DFT-PBE predicts that rhombohedral AlGaNP (R3m) has a DOS near EF (about ±0.4 eV) of 0.150 states/eV per atom.